Calculated properties

HSE06 at r2SCAN's lattice run on hexagonal GeO₂, P substitutional on Ge paired with a N substitutional on O, q = 0, point group C1 finished: P–N bond length at the defect = 1.536 Å